We ran HSE06-D3(BJ)//r2SCAN+rVV10 on the reaction O-H* + CoCp(CO)2 → O-Co(CO)2* + CpH (first ligand exchange) on hydroxylated HfO₂ (monoclinic) (1̄11), 2.3 terminal + 2.3 bridging OH/nm^2 (A = 1.31 nm² per surface cell) (remark: r2SCAN+rVV10 missed its lab check on barriers; a spin crossing wasn't calculated; the barrier may be largely the molecule's release from another site) and found that its effective energy barrier including the desorption step (largest climb from any state to any later state) is 1.65 eV.
When outward diffusion of N at the Ru(10-11) surface (the most weakly bound atom of an adsorbed layer of 10.6 N atoms/nm² (7 per cell), with the others left on the surface, from its most stable site 2.15 to 4.3 Å deep to that up to 2.15 Å deep) is calculated with RPBE on rescaled rev-vdW-DF2 geometries (remark: not checked against measurements), the overall classical barrier height (ZPE excluded) is 0.65 eV.
When the ligand transfer F* + AlCl3 → Cl* + AlFCl2, which hands Cl to the added Al atom (originally bonded to 5 F) on α-AlF₃(011̄2) plus one AlF₃ unit (surface area of 1.92 nm² per cell) is calculated with r2SCAN+rVV10 (remark: this method missed its lab check on barriers; a higher saddle may lie on the way; a lower path may exist; a more strongly bound state lies off this path; the barrier may be largely the molecule's release from another site), the overall activation barrier including product desorption (maximum energy increase from any state to a subsequent one) is 2.62 eV.
We ran RPBE on rescaled rev-vdW-DF2 geometries on inward diffusion of N at the Si-terminated ZrSi2(021) surface (axes c < a < b, the most weakly bound atom of an adsorbed layer of 4.9 N atoms/nm² (3 per cell), with the others left on the surface, from its most stable site up to 2.58 Å deep to that 2.58 to 5.16 Å deep) (remark: not checked against measurements; a lower route may have been missed) and found that its overall classical barrier height (ZPE excluded) is 2.34 eV.